Computed values

At the DFT-r2SCAN level, an O atom (bonded to 1 In and 4 Zn; to 1 In and 3 Zn without the defect; 2.85 Å from the defect) at an O vacancy (charge +2; the missing O was bonded to 1 In and 3 Zn; nearest metals Zn at 1.9 Å, Zn at 2.3 Å, In at 2.3 Å, Zn at 2.6 Å and Zn at 2.9 Å) in amorphous indium-zinc oxide (1:2 In:Zn) (remark: not checked against measurements; a learned potential made the glass; without the cell's charged background, about 0.2 eV higher per unit of positive charge; with the core hole its sign may differ) shows an initial-state contribution to the O 1s binding energy shift from the average over O atoms in the defect-free film of -0.39 eV and an initial-state O 1s core-level binding energy shift relative to the same atom in the defect-free structure of 0.08 eV.
At the DFT-r2SCAN level, an O atom (bonded to 3 Ga; 3.97 Å from the defect) at interstitial H (charge -1; as a hydroxyl; nearest metals Ga at 2.3 Å, Ga at 2.5 Å, Ga at 2.5 Å, Ga at 2.6 Å and In at 3.0 Å) in amorphous indium-gallium oxide (1:2 In:Ga) (remark: not checked against measurements; a learned potential made the glass; metals trap two of the electrons, and in HSE06 such forms are almost never as stable as charge +1; includes a lasting rearrangement of the glass; without the cell's charged background, about 0.2 eV higher per unit of positive charge; with the core hole its sign may differ) shows an initial-state contribution to the O 1s binding energy shift from the average over O atoms in the defect-free film of 0.13 eV and an initial-state O 1s core-level binding energy shift relative to the same atom in the defect-free structure of -0.12 eV.
According to DFT-r2SCAN, an O atom (bonded to 3 In; 1.93 Å from the defect) at an O vacancy holding two H (charge +2; as one H on metal and a hydroxyl; the missing O was bonded to 3 In and 1 Ga; nearest metals Ga at 1.8 Å, In at 2.2 Å, In at 2.5 Å, In at 2.8 Å and In at 3.6 Å) in amorphous In-Ga-Zn oxide (In:Ga:Zn = 10:1:1) (remark: not checked against measurements; a learned potential made the glass; includes a lasting rearrangement of the glass; without the cell's charged background, about 0.2 eV higher per unit of positive charge; with the core hole its sign may differ) has an initial-state contribution to the O 1s binding energy shift from the average over O atoms in the defect-free film of 0.48 eV and an initial-state O 1s core-level binding energy shift relative to the same atom in the defect-free structure of 0.65 eV.